DFT results

| Crystal | Space group | Theory | θD from elastic constants [K] |
|---|---|---|---|
| monoclinic AlAs2Ga2Sb | Cm, no. 8 | PET-OMat-S (machine-learned potential) | 305.2 |
| tetragonal PbSr3Te4 | P4/mmm, no. 123 | GGA-PBEsol | 195.9 |
| monoclinic BiIMgS2 | C2/m, no. 12 | PET-MAD-S 1.6 (machine-learned potential) | 227.5 |
| monoclinic AsGaInS3Sc | Cm, no. 8 | PET-MAD-S 1.6 (machine-learned potential) | 212.6 |
| tetragonal Mg4RbSb3 | P4/mmm, no. 123 | GGA-PBEsol | 193.7 |
| triclinic BrCl3CsNbO | P1, no. 1 | GGA-PBEsol | 144.6 |
| ZrTi5Sn2 | I4/mmm | SevenNet-l3i5 (machine-learned potential) | 218.5 |
| orthorhombic Al4NP3 | Amm2, no. 38 | GFN1-xTB (tight binding) | 479.7 |
| rhombohedral CGaLaO | R-3m, no. 166 | GGA-PBEsol | 443.6 |
| NbB4 | Immm | HSE06 hybrid DFT | 1026 |
| CsMg4PAs2 | P4/mmm | GGA-PBEsol | 278.8 |
| CsMgAgS2 | Cmme | GGA-PBEsol | 179.3 |
| hexagonal Ca3O9SrTa2 | P63/m, no. 176 | GGA-PBEsol | 393.1 |
| Mo2TaNbC4 | Pmm2 | GGA-PBEsol | 615.4 |
| rhombohedral Be4HgSTe4 | R3m, no. 160 | GGA-PBEsol | 266.3 |
| orthorhombic Ag4Al | Immm, no. 71 | GGA-PBEsol | 247.4 |
| Ti3GaB | Cmcm | PET-OMAD-S (machine-learned potential) | 524.0 |
| monoclinic Mg2N2Zn | C2/m, no. 12 | HSE06 hybrid DFT | 509.9 |
| K4H3F | I4/mmm | GGA-PBEsol | 318.8 |
| Y2SbSe | P4/mmm | HSE06 hybrid DFT | 304.6 |
| cubic AsO6Ra2Y | Fm-3m, no. 225 | BEEF-vdW | 428.8 |
| triclinic F6HHfNa | P1, no. 1 | GGA-PBEsol | 209.9 |
| trigonal CdO6TiW | P312, no. 149 | GGA-PBEsol | 405.1 |
| orthorhombic Au3GaSr2 | Pmm2, no. 25 | r2SCAN meta-GGA | 165.0 |